Computed values

| Crystal | Space group | Method | Remark | Energy of mixing ΔE_mix (reference states: Ba₂TiNbO₆ and Ca₂TiNbO₆, both in space group P4/mmm) [meV atom⁻¹] |
|---|---|---|---|---|
| BaCaTiNbO6 | Pmmm | MACE-MPA-0 (machine-learned potential) | doubtful: the cell and its end members may not have kept one structure | 8.039 |